Within r2SCAN+rVV10, Rb₇NbAs₄ (Pmn2₁) is found to have a static dielectric constant of 11.0.
RbScTe2 (R-3m) was studied in r2SCAN+rVV10, where its static dielectric constant equals 13.4.
Ba₂ScSbO₆ (Fm3̄m) was studied in r²SCAN, where its static dielectric constant equals 20.2. As measured, Ba2ScSbO6 (tetragonal) has a static permittivity of 24.3 (at 1 MHz).
LiNbF6 (R-3) was studied in r2SCAN+rVV10, where its static dielectric constant equals 6.8.
Within r²SCAN, InBAs2 (I-42d) is found to have a static dielectric constant of 14.4.
Within r²SCAN, cesium orthoarsenate (Cs₃AsO₄) (Imm2) is found to have a static dielectric constant of 8.5.
Within r²SCAN, SrPb₂F₆ (I4/mmm) is found to have a static dielectric constant of 19.9.
Within r²SCAN, β-barium hexafluorozirconate is found to have a static dielectric constant of 10.5.
Within r²SCAN, SrMgTaN₃ (Cc) is found to have a static dielectric constant of 10.6.
Within r2SCAN+rVV10, LaO(ClO₂) (Pcca) is found to have a static dielectric constant of 9.5.
Ca₂WO₅ (Pna2₁) was studied in r²SCAN, where its static dielectric constant equals 26.8.
ordered Hf₀.₅Zr₀.₅O₂ (Pm) was studied in r²SCAN, where its static dielectric constant equals 23.2. As measured, Hf0.5Zr0.5O2 (alloy, Pca21) has a static permittivity of 33.66 (at 100 kHz, 12 nm ALD ferroelectric film between TiN electrodes, annealed at 500 °C, from butterfly-shaped voltage sweep, capacitance-voltage).
Within r2SCAN+rVV10, KTi3O5N (Cmcm) is found to have a static dielectric constant of 30.5.
Li2CN2 (P63/mmc) was studied in r²SCAN, where its static dielectric constant equals 5.6.
Within r²SCAN, thortveitite-type yttrium pyrosilicate is found to have a static dielectric constant of 8.7.
Within r2SCAN+rVV10, Tl₂Hg₃SeS₃ (Cc) is found to have a static dielectric constant of 20.8.
lanthanum oxytelluride (La₂O₂Te) (I4/mmm) was studied in r²SCAN, where its static dielectric constant equals 21.4.
SnS2O6F2 (P21/c) was studied in r2SCAN+rVV10, where its static dielectric constant equals 11.3.
LuY₂ScCl₆ (Cm) was studied in r2SCAN+rVV10, where its static dielectric constant equals 9.6.
KLi₂AlF₆ (Imm2) was studied in r2SCAN+rVV10, where its static dielectric constant equals 5.5.
CaPb2P2 (P63/mmc) was studied in r2SCAN+rVV10, where its static dielectric constant equals 14.6.
NaBiO₂ (C2/c) was studied in r²SCAN, where its static dielectric constant equals 17.8.
Within r2SCAN+D4, HoOI (P4/nmm) is found to have a static dielectric constant of 11.8.
NaC₂O₂ (P2₁/c) was studied in r2SCAN+rVV10, where its static dielectric constant equals 5.2.